Calculated properties

With HSE06 ΔSCF on r2SCAN+rVV10 geometries, we obtain for a surface Y atom (bonded to 3 O and 4 F; 1.2 Å below the surface's top heavy atom; one of 5 alike) of fluorinated bixbyite Y2O3(111) with a surface F density of 9.3 × 10¹⁴ cm⁻² (remark: its lab check passed, but had no case like this; one of several forms of this termination; less sure for a transition metal in a compound) an EB(Y 3d5/2) − EB(substrate Y 3d5/2) of 1.60 eV.
With RPBE ΔSCF on r2SCAN+rVV10 geometries, we obtain for a Y atom (bonded to 6 N and 3 C) of gaseous tris(N,N'-diisopropylformamidinato)yttrium (Y(iPr-fmd)3) (gas phase, single molecule) (remark: its lab check passed, but lacked some of these elements; less sure for a transition metal in a compound) a core-level Y 3d5/2 binding-energy shift (relative to Y bonded to 15 C in gaseous YCp3) of -0.42 eV.
With HSE06 ΔSCF on r2SCAN+rVV10 geometries, we obtain for a Y atom (bonded to 15 C) of gaseous tris(ethylcyclopentadienyl)yttrium (Y(EtCp)3) (gas phase, single molecule) (remark: its lab check passed, but lacked some of these elements; less sure for a transition metal in a compound) a core-level Y 3d5/2 binding-energy shift (relative to Y bonded to 15 C in gaseous YCp3) of -0.35 eV.
Calculations on a Y atom (bonded to 15 C, and to O of the surface) of intact adsorbed YCp3 on hydroxylated α-cristobalite SiO2(101) (single silanols, 4.9 OH/nm²) (surface coverage 0.61 nm⁻²) with HSE06 ΔSCF on r2SCAN+rVV10 geometries (remark: not checked against measurements; less sure for a transition metal in a compound) yield a core-level Y 3d5/2 binding-energy shift (relative to Y bonded to 15 C in gaseous YCp3) of -0.51 eV.